Calculated properties

Compound & Symmetry & Method & Result \\
\hline
CsBiF6 & R-3 & r²SCAN & wavenumber ν̃ of the most intense IR line 543 cm-1; integrated IR intensity (strongest peak) 446 km/mol; total integrated IR intensity 1040 km/mol; highest polar LO phonon frequency 578 cm-1 \\
monoclinic BaAs$_2$P & C2/m, #12 & HSE06 + spin-orbit coupling & intrinsic conductivity per unit relaxation time (σ/τ) along the best-conducting principal axis at T = 600 K 0.0017 ×10¹⁸ per Ω m s; intrinsic conductivity per unit relaxation time (σ/τ) along the best-conducting principal axis at T = 900 K 0.053 ×10¹⁸ per Ω m s; undoped electrical conductivity over relaxation time along the second principal axis at 600 K 0.00061 ×10¹⁸ per Ω m s; undoped electrical conductivity over relaxation time along the second principal axis at 900 K 0.022 ×10¹⁸ per Ω m s; undoped conductivity-to-relaxation-time ratio in the third most conductive principal direction at 600 K 0.00045 ×10¹⁸ per Ω m s; undoped conductivity-to-relaxation-time ratio in the third most conductive principal direction at 900 K 0.015 ×10¹⁸ per Ω m s \\